First-principles data

ordered CuSe0.5S1.5 (Pm) by r2SCAN -> ratio of absorption cross-section to particle volume for a small sphere suspended in water at wavelengths of 400 to 700 nm 19 μm²/μm³, ratio of absorption cross-section to particle volume for a small sphere suspended in water at wavelengths of 700 to 1350 nm 20 μm²/μm³
CrNiAl2 (P4/mmm) by r2SCAN -> ratio of absorption cross-section to particle volume for a small sphere suspended in water at wavelengths of 400 to 700 nm 14 μm²/μm³, ratio of absorption cross-section to particle volume for a small sphere suspended in water at wavelengths of 700 to 1350 nm 5.2 μm²/μm³
YbAuSi (Imm2) by r2SCAN -> ratio of absorption cross-section to particle volume for a small sphere suspended in water at wavelengths of 400 to 700 nm 14 μm²/μm³, ratio of absorption cross-section to particle volume for a small sphere suspended in water at wavelengths of 700 to 1350 nm 7.5 μm²/μm³
ScZrAl (I4mm) by r2SCAN -> ratio of absorption cross-section to particle volume for a small sphere suspended in water at wavelengths of 400 to 700 nm 16 μm²/μm³, ratio of absorption cross-section to particle volume for a small sphere suspended in water at wavelengths of 700 to 1350 nm 4.8 μm²/μm³
Ca3Cu11 (Immm) by r2SCAN -> ratio of absorption cross-section to particle volume for a small sphere suspended in water at wavelengths of 400 to 700 nm 26 μm²/μm³, ratio of absorption cross-section to particle volume for a small sphere suspended in water at wavelengths of 700 to 1350 nm 4.3 μm²/μm³
SnBF4 (P21/c) by r2SCAN -> ratio of absorption cross-section to particle volume for a small sphere suspended in water at wavelengths of 400 to 700 nm 23 μm²/μm³, ratio of absorption cross-section to particle volume for a small sphere suspended in water at wavelengths of 700 to 1350 nm 4.6 μm²/μm³
La2Ni4GaAl (P-3m1) by r2SCAN -> ratio of absorption cross-section to particle volume for a small sphere suspended in water at wavelengths of 400 to 700 nm 19 μm²/μm³, ratio of absorption cross-section to particle volume for a small sphere suspended in water at wavelengths of 700 to 1350 nm 6.3 μm²/μm³
Nb8Pt (I4/mmm) by r2SCAN -> ratio of absorption cross-section to particle volume for a small sphere suspended in water at wavelengths of 400 to 700 nm 12 μm²/μm³, ratio of absorption cross-section to particle volume for a small sphere suspended in water at wavelengths of 700 to 1350 nm 2.9 μm²/μm³
Hf2ZrC3 (Pnma) by r2SCAN -> ratio of absorption cross-section to particle volume for a small sphere suspended in water at wavelengths of 400 to 700 nm 16 μm²/μm³, ratio of absorption cross-section to particle volume for a small sphere suspended in water at wavelengths of 700 to 1350 nm 6.7 μm²/μm³
ThPt3Si (I4mm) by r2SCAN -> ratio of absorption cross-section to particle volume for a small sphere suspended in water at wavelengths of 400 to 700 nm 13 μm²/μm³, ratio of absorption cross-section to particle volume for a small sphere suspended in water at wavelengths of 700 to 1350 nm 5.2 μm²/μm³
Zn3Al13 (Amm2) by r2SCAN -> ratio of absorption cross-section to particle volume for a small sphere suspended in water at wavelengths of 400 to 700 nm 3.2 μm²/μm³, ratio of absorption cross-section to particle volume for a small sphere suspended in water at wavelengths of 700 to 1350 nm 1.0 μm²/μm³
RhPdAl2 (P4/mmm) by r2SCAN -> ratio of absorption cross-section to particle volume for a small sphere suspended in water at wavelengths of 400 to 700 nm 27 μm²/μm³, ratio of absorption cross-section to particle volume for a small sphere suspended in water at wavelengths of 700 to 1350 nm 7.2 μm²/μm³
YB2C (Pbam) by r2SCAN -> ratio of absorption cross-section to particle volume for a small sphere suspended in water at wavelengths of 400 to 700 nm 23 μm²/μm³, ratio of absorption cross-section to particle volume for a small sphere suspended in water at wavelengths of 700 to 1350 nm 10 μm²/μm³
Cu3Ag (P63/mmc) by r2SCAN -> ratio of absorption cross-section to particle volume for a small sphere suspended in water at wavelengths of 400 to 700 nm 25 μm²/μm³, ratio of absorption cross-section to particle volume for a small sphere suspended in water at wavelengths of 700 to 1350 nm 2.4 μm²/μm³
Mg3Rh3Si8 (F-43m) by r2SCAN -> ratio of absorption cross-section to particle volume for a small sphere suspended in water at wavelengths of 400 to 700 nm 12 μm²/μm³, ratio of absorption cross-section to particle volume for a small sphere suspended in water at wavelengths of 700 to 1350 nm 3.7 μm²/μm³
La3YAs4 (Cmmm) by r²SCAN+rVV10 -> ratio of absorption cross-section to particle volume for a small sphere suspended in water at wavelengths of 400 to 700 nm 10 μm²/μm³, ratio of absorption cross-section to particle volume for a small sphere suspended in water at wavelengths of 700 to 1350 nm 4.4 μm²/μm³
BaPtTe (P-6m2) by r²SCAN+rVV10 -> ratio of absorption cross-section to particle volume for a small sphere suspended in water at wavelengths of 400 to 700 nm 11 μm²/μm³, ratio of absorption cross-section to particle volume for a small sphere suspended in water at wavelengths of 700 to 1350 nm 2.8 μm²/μm³
Sc3Ni2CuZn3 (P-62m) by r2SCAN -> ratio of absorption cross-section to particle volume for a small sphere suspended in water at wavelengths of 400 to 700 nm 17 μm²/μm³, ratio of absorption cross-section to particle volume for a small sphere suspended in water at wavelengths of 700 to 1350 nm 6.0 μm²/μm³
Au2PbBi (Amm2) by r2SCAN -> ratio of absorption cross-section to particle volume for a small sphere suspended in water at wavelengths of 400 to 700 nm 13 μm²/μm³, ratio of absorption cross-section to particle volume for a small sphere suspended in water at wavelengths of 700 to 1350 nm 2.9 μm²/μm³
NdNi2As2 (P4/nmm) by r2SCAN -> ratio of absorption cross-section to particle volume for a small sphere suspended in water at wavelengths of 400 to 700 nm 17 μm²/μm³, ratio of absorption cross-section to particle volume for a small sphere suspended in water at wavelengths of 700 to 1350 nm 7.0 μm²/μm³
La3O2N (Fddd) by r2SCAN -> ratio of absorption cross-section to particle volume for a small sphere suspended in water at wavelengths of 400 to 700 nm 47 μm²/μm³, ratio of absorption cross-section to particle volume for a small sphere suspended in water at wavelengths of 700 to 1350 nm 4.5 μm²/μm³
Y6C3OS2 (C2/m) by r2SCAN -> ratio of absorption cross-section to particle volume for a small sphere suspended in water at wavelengths of 400 to 700 nm 13 μm²/μm³, ratio of absorption cross-section to particle volume for a small sphere suspended in water at wavelengths of 700 to 1350 nm 4.7 μm²/μm³
Zr6PTe2 (P-62m) by r2SCAN -> ratio of absorption cross-section to particle volume for a small sphere suspended in water at wavelengths of 400 to 700 nm 15 μm²/μm³, ratio of absorption cross-section to particle volume for a small sphere suspended in water at wavelengths of 700 to 1350 nm 4.0 μm²/μm³
LaRuPtGe2 (P4/nmm) by r2SCAN -> ratio of absorption cross-section to particle volume for a small sphere suspended in water at wavelengths of 400 to 700 nm 17 μm²/μm³, ratio of absorption cross-section to particle volume for a small sphere suspended in water at wavelengths of 700 to 1350 nm 5.6 μm²/μm³
Sr2NiAu (Amm2) by r2SCAN -> ratio of absorption cross-section to particle volume for a small sphere suspended in water at wavelengths of 400 to 700 nm 24 μm²/μm³, ratio of absorption cross-section to particle volume for a small sphere suspended in water at wavelengths of 700 to 1350 nm 8.0 μm²/μm³
Pd8GaTe2 (Immm) by r2SCAN -> ratio of absorption cross-section to particle volume for a small sphere suspended in water at wavelengths of 400 to 700 nm 19 μm²/μm³, ratio of absorption cross-section to particle volume for a small sphere suspended in water at wavelengths of 700 to 1350 nm 5.1 μm²/μm³
Y2PdCu (P21/m) by r2SCAN -> ratio of absorption cross-section to particle volume for a small sphere suspended in water at wavelengths of 400 to 700 nm 27 μm²/μm³, ratio of absorption cross-section to particle volume for a small sphere suspended in water at wavelengths of 700 to 1350 nm 6.2 μm²/μm³
PdCu6Au (P4/mmm) by r2SCAN -> ratio of absorption cross-section to particle volume for a small sphere suspended in water at wavelengths of 400 to 700 nm 23 μm²/μm³, ratio of absorption cross-section to particle volume for a small sphere suspended in water at wavelengths of 700 to 1350 nm 3.2 μm²/μm³
Nd4MgIr (F-43m) by r2SCAN -> ratio of absorption cross-section to particle volume for a small sphere suspended in water at wavelengths of 400 to 700 nm 17 μm²/μm³, ratio of absorption cross-section to particle volume for a small sphere suspended in water at wavelengths of 700 to 1350 nm 5.0 μm²/μm³
La6Al2CO (Fm-3m) by r2SCAN -> ratio of absorption cross-section to particle volume for a small sphere suspended in water at wavelengths of 400 to 700 nm 22 μm²/μm³, ratio of absorption cross-section to particle volume for a small sphere suspended in water at wavelengths of 700 to 1350 nm 3.9 μm²/μm³
Pt2AgZn2 (P4/mbm) by r2SCAN -> ratio of absorption cross-section to particle volume for a small sphere suspended in water at wavelengths of 400 to 700 nm 22 μm²/μm³, ratio of absorption cross-section to particle volume for a small sphere suspended in water at wavelengths of 700 to 1350 nm 4.9 μm²/μm³
In12Sn6Bi (R-3m) by r2SCAN -> ratio of absorption cross-section to particle volume for a small sphere suspended in water at wavelengths of 400 to 700 nm 7.0 μm²/μm³, ratio of absorption cross-section to particle volume for a small sphere suspended in water at wavelengths of 700 to 1350 nm 1.8 μm²/μm³